First-principles data

Task: estimate the r2SCAN result for BaCN2 (space group R-3m).
Answer: conduction-band effective mass parallel to the ab plane 0.58 m_0 and electron mass parallel to the c-axis 0.61 m_0

Q: What does r²SCAN+U give for KFe(SO4)2·H2O (space group P21/m)?
A: The principal component of the electric field gradient at the potassium site is -1.05 ×10²¹ V/m², the K-site field-gradient asymmetry parameter is 0.11, the abs(CQ) for K is 1.53 MHz, the highest K NQR frequency is 0.769 MHz, the principal component of the electric field gradient at the iron site is 1.37 ×10²¹ V/m² and the Fe-site field-gradient asymmetry parameter is 0.30.

Q: What does r2SCAN give for Al₃MoTi₂ (space group Cmmm)?
A: The interband part of Im ε(ω) at a photon energy of 0.5 eV is 57, the interband part of Im ε(ω) at a photon energy of 0.75 eV is 44, the interband part of Im ε(ω) at a photon energy of 1 eV is 36, the interband part of Im ε(ω) at a photon energy of 1.25 eV is 28, the interband part of Im ε(ω) at a photon energy of 1.5 eV is 24 and the interband part of Im ε(ω) at a photon energy of 2 eV is 20.

Q: What does r2SCAN give for GaZn₂ (space group I4/mmm)?
A: The average volume per atom is 16.0 Å3/atom.

Task: estimate the r2SCAN result for Ga₃Y (space group P6₃/mmc).
Answer: volume-normalized absorption cross section of a small nanosphere in water (400–700 nm) 9.4 μm²/μm³ and volume-normalized absorption cross section of a small nanosphere in water (700–1350 nm) 2.9 μm²/μm³

Q: What does r2SCAN give for B₂CCeRh₂ (space group I4/mmm)?
A: The ωp is 1.96 eV, the RMS Fermi velocity is 2.67 ×10⁵ m/s, the electrical resistivity times electron MFP is 41.2 ×10⁻¹⁶ Ω m², the ωp,min is 1.85 eV, the highest plasma frequency ωp in any direction is 2.01 eV and the ρλ product along the best axis is 39.6 ×10⁻¹⁶ Ω m².

Q: What does r2SCAN give for CrPd6Al (space group Cmmm)?
A: The average Bader charge of Cr is 1.03 e, the average Bader charge of Pd is -0.48 e and the average Bader charge of Al is 1.86 e.

Task: estimate the r²SCAN+U+rVV10 result for Co2PuBr8 (space group C2/m).
Answer: energy above the convex hull 103 meV per atom, density 4.86 g/cm3 and ΔEf with SOC -0.991 eV atom⁻¹

Q: What does r2SCAN give for MnS₂Zr₆ (space group P6̄2m)?
A: The PDOS(EF) of zirconium 4d orbitals per eV per atom of Zr is 0.78, the PDOS(EF) of manganese 3d orbitals per eV per atom of Mn is 0.88 and the PDOS(EF) of sulfur 3p orbitals per eV per atom of S is 0.065.

Task: estimate the r2SCAN result for Hf₃MgN₆Zr₂ (space group C2/m).
Answer: average volume per atom 11.6 Å3/atom

Q: What does r2SCAN give for LaSnZr (space group P4/nmm)?
A: The occupation n_5s per Sn atom is 1.3, the occupied Sn 5s band centre relative to EF is -7.18 eV, the occupation n_5p per Sn atom is 3.1 and the occupied Sn 5p band centre relative to EF is -1.85 eV.

Task: estimate the r2SCAN result for CuMnS₄ (space group P2₁/c).
Answer: abs(CQ) for Mn 8.77 MHz and highest Mn NQR frequency 2.50 MHz

Task: estimate the r2SCAN result for NTa₃Zn₃ (space group Fd3̄m).
Answer: density of electronic states at εF 0.52 per eV per atom

Task: estimate the r2SCAN result for CaPtGa (space group P63/mmc).
Answer: width of the hyperbolic region 0.60 eV and average interband ε₂ between 800 and 2500 nm 9.2

Task: estimate the r2SCAN result for MgPt₂SrZn (space group I4̄m2).
Answer: average Bader charge of Sr 1.42 e, average Bader charge of Mg 1.56 e, average Bader charge of Pt -1.60 e and average Bader charge of Zn 0.21 e

Q: What does r²SCAN+rVV10 give for AcCaCl₆Tl (space group P3̄1c)?
A: The occupation n_3p per Cl atom is 5.5 and the band center ε_3p − E_VBM of occupied Cl states is -1.79 eV.

Task: estimate the r²SCAN+U+rVV10 result for Be₂Cl₈CsMn (space group P1̄).
Answer: VB1–VB2 splitting in the spin channel of the VBM 0.16 eV and energy distance to the opposite-spin VBM 0.20 eV

Q: What does r2SCAN give for K₃O₁₂S₃Yb (space group Cc)?
A: The elastic tensor component C44 is 26.3 GPa, the elastic tensor component C55 is 20.7 GPa, the elastic tensor component C66 is 18.2 GPa, the elastic tensor component C15 is 2.1 GPa, the elastic tensor component C25 is -0.4 GPa and the elastic tensor component C35 is 3.8 GPa.

Task: estimate the r²SCAN+rVV10 result for RaMg2Bi2 (space group P-3m1).
Answer: ab-plane hole mass 0.35 m_0 and hole effective mass along the c axis 0.69 m_0

Task: estimate the r2SCAN result for CuRhTa (space group Ama2).
Answer: principal component of the electric field gradient at the tantalum site 4.87 ×10²¹ V/m², Ta-site field-gradient asymmetry parameter 0.41, abs(CQ) for Ta 373 MHz, highest Ta NQR frequency 78.6 MHz, principal component of the electric field gradient at the rhodium site -7.04 ×10²¹ V/m² and Rh-site field-gradient asymmetry parameter 0.47

Task: estimate the r²SCAN+rVV10 result for In5P3Te3 (space group Pmm2).
Answer: real dielectric function ε1(633 nm) 13 and imaginary part of the relative permittivity at 633 nm 4.0

Task: estimate the r²SCAN+U result for GeLa₂NiO₆ (space group C2/m).
Answer: mean combined spin moment of each Ni atom and the polarization it induces 2 μ_B

Q: What does r2SCAN give for Ga₂Rh₃W (space group P4/mmm)?
A: The average Bader volume per W atom is 14.3 Å^3, the average Bader volume per Rh atom is 15.8 Å^3 and the average Bader volume per Ga atom is 10.7 Å^3.

Q: What does r2SCAN give for Ag₄Au₄Pd₃ (space group Immm)?
A: The DOS at EF with SOC is 0.29 per eV per atom.